{"compound": "SiMe3F adsorbed on Ir(111), with a quarter layer of O in fcc hollows (2×2)", "system": "molecular adsorbate, areal density 0.98 nm⁻²", "method": "r2SCAN+rVV10", "shortest bond from adsorbate F to surface Ir [Å]": 2.36, "largest change in Si-F bond length on adsorption [Å]": 0.040}
{"compound": "clean IrO2(110) with adsorbed HF", "system": "coverage 0.83 per nm², reacted: split into F (on Ir) and H (on O), 1 F-H bond opened", "method": "RPBE", "remark": "the thin slab distorts", "shortest bond from adsorbate F to surface Ir [Å]": 1.96}